W [Im-3m], Si impurity on the (110) surface, Si embedded in the topmost layer midway between steps, replacing one W, Si–Si spacing 8.2 Å parallel to the steps, which run along [1-11] between 11.6 Å terraces on non-reconstructed vicinal (5 4 -1) by GGA-PBEsol (remark: converged only to about 0.04 eV) -> WF shift vs. the pristine surface -0.01 eV
Ru [P63/mmc], Mn impurity on the (0001) surface, (01-19) vicinal, no reconstruction, step B (close-packed, triangular microfacet), alternating A/B steps, average terrace width 10.5 Å, first-layer Mn_Ru at mid-terrace, 1 Mn/8.1 Å of step by GGA-PBEsol (remark: converged only to about 0.04 eV) -> WF shift vs. the pristine surface 0.00 eV
Cu [Fm-3m], Ge impurity on the (100) surface, Ge terrace adatom, non-reconstructed (9 -1 1) slab, steps ∥ [011], 11.4 Å terraces, 7.6 Å of step per adatom by GGA-PBEsol (remark: converged only to about 0.04 eV) -> WF shift vs. the pristine surface 0.06 eV
Pt [Fm-3m], Fe impurity on the (111) surface, vicinal (332) face without reconstruction, 12.8 Å terraces separated by close-packed B ledges (triangular microfacets), one Fe solute per 8.3 Å of ledge, replacing an outermost-layer Pt atom at the foot of the ledge by GGA-PBEsol (remark: converged only to about 0.04 eV) -> WF shift vs. the pristine surface -0.03 eV